DFT results

DFT (PBEsol) gives CdBeSSe (Pmn21) a static permittivity of 9.2.
DFT (r2SCAN) predicts that Al3BN4 (P-43m) (at 6 GPa) has a static permittivity of 9.3.
DFT (r2SCAN) predicts that β-silver cadmium iodide (I-42m) has a static permittivity of 6.4.
Experiment gives unstrained SrO (Fm-3m) a static permittivity of 13. DFT (r2SCAN) gives rock-salt strontium oxide (Fm-3m) (+1.6% biaxial strain in the (001) plane) a static permittivity of 19.2.
In experiments on Ga2S3 (γ, F-43m), the static permittivity is 7.5 (298 K, infrared reflectivity). DFT (r2SCAN) predicts that monoclinic gallium(III) sulfide (Cc) has a static permittivity of 9.3.
When LaNbO4 (C2/c) is measured, the static permittivity is 19.3 (ceramic, at microwave frequency). DFT (PBEsol) predicts that fergusonite lanthanum niobate (C2/c) has a static permittivity of 23.9.
DFT (r2SCAN) predicts that ordered Ba0.25Ca0.75Se (P4/mmm) has a static permittivity of 14.7.
DFT (PBEsol) gives ordered Ba0.25Sr0.5Ca0.25Se0.25S0.75 (Pm) a static permittivity of 14.3.
r2SCAN+D3(BJ)-ATM predicts that LaAgOSe (P4/nmm) (+2% uniaxial strain along [001]) has a static permittivity of 21.3.
DFT (PBEsol) predicts that Be2AgGaSe4 (I-42m) has a static permittivity of 10.1.
Experimentally, unstrained Ba2LaTaO6 (phase not stated) has a static permittivity of 37.1 (ceramic, microwave frequency). DFT (PBEsol) predicts that Ba2LaTaO6 (C2/m) (-2% biaxial strain in the (001) plane) has a static permittivity of 33.7.
DFT (PBEsol) predicts that SrMg2PAs (Cm) has a static permittivity of 14.6.
DFT (r2SCAN) predicts that InGaAl2P4 (Cm) (-4.5% biaxial strain in the (001) plane) has a static permittivity of 10.6.
r2SCAN+D3(BJ) predicts that AgZn2AlS4 (I-42m) has a static permittivity of 8.1.
DFT (PBEsol) gives Cs2SrCd2S4 (C2/m) a static permittivity of 10.5.
r2SCAN+D4 gives Na2SiSeO6 (R3) (+2.25% biaxial strain in the (11-20) plane) a static permittivity of 7.9.
DFT (r2SCAN) gives MgCd2HgS4 (Pm) a static permittivity of 10.1.
DFT (PBEsol) gives RbNa2SbO4 (I-42m) (+2% biaxial strain in the (001) plane) a static permittivity of 7.2.
DFT (PBEsol) predicts that Ca2PCl (R-3m) has a static permittivity of 14.0.
r2SCAN+D3(BJ) predicts that yttrium niobate (F-43m) has a static permittivity of 4.0.
DFT (r2SCAN) predicts that TeSe3O12 (P2) (+4.5% shear strain between [001] and [010]) has a static permittivity of 12.9.
DFT (r2SCAN) predicts that Li2TiSe3 (Imm2) has a static permittivity of 8.1.
DFT (PBEsol) gives Sr6SnS8 (Fm-3m) (remark: doubtful) a static permittivity of 10.9.
DFT (PBEsol) gives Mg2SnGeN4 (Pmn21) (-1.5% uniaxial strain along [100], other dimensions held) a static permittivity of 9.7.
DFT (PBEsol) predicts that MgCu2SiSe4 (Pmn21) (remark: doubtful) has a static permittivity of 10.3.
DFT (PBEsol) gives ordered Sc0.6In0.4N (C2/m) a static permittivity of 44.0.
DFT (PBEsol) predicts that SrPdH2 (R-3m) (remark: doubtful) has a static permittivity of 17.0.
DFT (PBEsol) predicts that BaBr3 (P-1) has a static permittivity of 9.2.
DFT (PBEsol) predicts that CsTlHgS2 (P2/c) has a static permittivity of 11.2.
DFT (r2SCAN) predicts that Ba2InO3Br (P4/nmm) has a static permittivity of 19.7.
DFT (r2SCAN) gives Cu2ScAlSe4 (I-42m) (+1% biaxial strain in the (001) plane) a static permittivity of 10.1.
DFT (r2SCAN) gives BeZn4SSe4 (R3m) (on the lattice of BeCd4SSe4) a static permittivity of 13.5.